Calculated properties

Tellurium incorporated on the selenium sublattice (3-fold site) in Sb8Se3 (C2/m) (1 in every 9 substituted) was studied in MS-PBEl, where its DOS near E_F (about ±0.4 eV) equals 0.176 states/eV per atom.

Within r2SCAN meta-GGA, the (100) surface plane of Ni4Au2Sn7 (C2/m) (13.2 Å thick film) is found to have an E_vac − E_F of 4.55 eV.